Calculated properties

compound; symmetry; case; functional; remark; result
GeSi5N8; Pm, No. 6; under uniaxial strain of -1.5% in the [010] direction; PBEsol; -; calculated VBM–CBM gap 3.93 eV
Zn2SnSiO6; R3; -; PBE; -; average volume per atom 10.2 Å³/atom
Ru3Ir; P-3m1; +2% biaxial strain in the (11-20) plane, other dimensions held; r2SCAN; -; "density of states N(E) averaged over approximately E_F ± 0.2 eV 0.863 states/eV per atom; ΔE vs. the undeformed cell 27.11 meV atom⁻¹; average in-plane normal stress (+ tensile, − compressive) 15.26 GPa"
ZrCuSi2; P4/nmm; -2% biaxial strain in the (001) plane; r2SCAN; -; average volume per atom 15.2 Å³/atom
Zn2GeSiN4; Pc, No. 7; -3% (010) biaxial strain; revPBE+D3(BJ); -; calculated VBM–CBM gap 3.06 eV
Li2SrGeS4; I-42m, No. 121; +1.6% (001) biaxial strain; PBE; -; electron band mass 0.44 m_0
orthorhombic tin(II) sulfide; Pnma, No. 62; +2.4% (100) biaxial strain; LDA; without LO-TO splitting; highest Γ-point phonon frequency 283 1/cm
GeSi9; R3m, No. 160; +3% (0001) biaxial strain; LDA; doubtful: the gap is so narrow that the bands may be inverted; directionally averaged hole effective mass (harmonic mean) 0.214 m_0
CdMnSi2O6; C2/c, No. 15; -; PBE+U; -; "unit-cell edge length a 10.27 Å; unit cell dimension b 9.750 Å; cell parameter along the c axis 5.513 Å; angle between the a and c axes of the conventional cell 110.2 °"
Nb2C; P-3m1; at 3 GPa; PBE; -; average volume per atom 14.0 Å³/atom
Li2TaNbO6; R3; -; PBE; -; average volume per atom 10.8 Å³/atom
Na2HCl; R-3m; -0.8% biaxial strain in the (0001) plane; PBEsol; without LO-TO splitting; highest Γ-point phonon frequency 664 1/cm
Mg5S3Se2; R3m, No. 160; -; PET-OMat-S (machine-learned potential); without LO-TO splitting; highest Γ-point phonon frequency 388 1/cm
tungsten zirconium telluride (WZrTe4); -; nanosheet; PBE; -; electron work function 5.04 eV
Cd5HgS3Se3; Cm; +3% biaxial strain in the (001) plane, other dimensions held; PBE; -; electron band mass 0.04 m_0
gold aluminum iodide (AuAlI4); R-3m, No. 166; -; PBE+D3(BJ); -; average volume per atom 31.0 Å³/atom